First-principles data

compound & system & functional & r(Si–F) for the newly formed bond, product [Å] \\
\hline
Si(100)-(2×1):F with one F on each dimer atom & etch step F(g) → F (on its neighbour Si), with the surface's Si-Si parted (the first reaction of F• near the Si-Si back bond of (*Ge)(*Si)SiF2; once the site has reacted with 1 F2; Ge in place of one of the site's Si neighbours), 1.18 nm^2 surface supercell & r2SCAN+rVV10 & 1.65 \\